DFT results

Calculations on N_O-Zn_Al in corundum (Al2O3) (charge 0, spin 1, about C1 symmetry, nucleus: Al with 5 O at 1.84 to 1.97 Å and 1 N at 1.90 Å, 1.9 Å from the atom with the most spin) with PBEsol on HSE06 geometries (remark: the isotropic part lacks core polarization) yield an a_iso(²⁷Al) of -20.3 MHz and a b(²⁷Al) = (A∥ − A_iso)/2 of 0.98 MHz.

With DD-PBE0 on HSE06 geometries, we obtain for Co on Al's site in wurtzite AlN (P63mc) (charge 0, spin 2, about Cs symmetry, nucleus: Al with 4 N at 1.89 to 1.91 Å, 3.06 Å from the atom with the most spin) (remark: the isotropic part lacks core polarization) an a_iso(²⁷Al) of 3.34 MHz and a b(²⁷Al) = (A∥ − A_iso)/2 of 0.87 MHz.